When ZnPtNi2 (P4/mmm, #123) is calculated with r2SCAN meta-GGA, the formation energy is -0.26 eV per atom.

When NpUBa2O6 (C2/m, #12) is calculated with r²SCAN+U, the formation energy is -3.44 eV per atom.

When Hf2SeS2 (Immm, #71) is calculated with r2SCAN meta-GGA, the formation energy is -1.59 eV per atom.

When Y4Ni2Ge4Bi (C2/m) is calculated with r2SCAN meta-GGA, the formation energy is -0.82 eV per atom.